Simulation summary

Calculations on ordered Zr<sub>0.25</sub>Hf<sub>0.75</sub>Si<sub>0.5</sub>Ge<sub>0.5</sub> [Pmm2, #25] with PET-OMat-S (machine-learned potential) yield a volume of 18.5 Å³ per atom.
With PET-OMat-S (machine-learned potential), we obtain for monoclinic Cr<sub>3</sub>Se<sub>4</sub> [C2/m, #12] (+1.6% axial strain in the [010] direction) a volume of 20.2 Å³ per atom.